Crystal; Symmetry; System; Method; Remark; Result
Pt5PdAg2; Fmmm, orthorhombic; -; PBEsol; doubtful: it relaxed to a cell whose proportions differ from the given one's by over 8%; density of states within about 0.4 eV of the Fermi level 1.120 states/eV per atom
La2Cu3Ga4Al; P-4m2, tetragonal; neutral V_Cu center (4-fold site), periodic cell with 30 atoms; MVS; -; density of states within about 0.4 eV of the Fermi level 0.434 states/eV per atom
Sr2IrCd2; C2/m; -; optB88-vdW; -; density of states within about 0.4 eV of the Fermi level 0.501 states/eV per atom
Pd5PtB4; C2, monoclinic; -; PBEsol; -; "density of states within about 0.4 eV of the Fermi level 0.156 states/eV per atom; shear modulus (Hill average) 64.74 GPa; Young's modulus (Hill average) 175.3 GPa; highest zone-centre vibration of the computed cell 616.6 cm⁻¹; energy of mixing from Pt3B2 and Pd3B2 in the R-3c structure -8.444 meV/atom; Poisson's ratio (Hill average) 0.354"
Sr3Al2SnO9; P-3m1, trigonal; neutral V_Sr center (site 2 of 2), periodic cell with 45 atoms; rev-vdW-DF2; -; density of states within about 0.4 eV of the Fermi level 0.691 states/eV per atom
Sc4Ti4SiGe3; I4mm; -; r2SCAN; -; "density of states within about 0.4 eV of the Fermi level 0.782 states/eV per atom; energy of mixing from ScTiSi and ScTiGe in the P4/nmm structure -0.121 meV/atom"
Ba4Ni; Fdd2; -; r²SCAN+rVV10; -; density of states within about 0.4 eV of the Fermi level 0.935 states/eV per atom
Ta3AlB8; P6/mmm; Nb substituting for Ta (site 1 of 2), 1 in 12; r²SCAN+SOC; -; density of states within about 0.4 eV of the Fermi level 0.241 states/eV per atom
Hf3TiS4Se4; P-3m1, trigonal; neutral Ti_i center, periodic cell with 36 atoms; rVV10; -; density of states within about 0.4 eV of the Fermi level 0.376 states/eV per atom
Cu6Zn; R-3; Cd substituting for Zn, 1 in 4; HISS; -; density of states within about 0.4 eV of the Fermi level 0.219 states/eV per atom
Ni6In2C; P4/mmm; -; LDA; -; density of states within about 0.4 eV of the Fermi level 0.651 states/eV per atom
Ta3AlC2 MAX phase; -; Zr_Ta center (3-fold site), 1 out of 24; PBEsol; -; density of states within about 0.4 eV of the Fermi level 0.240 states/eV per atom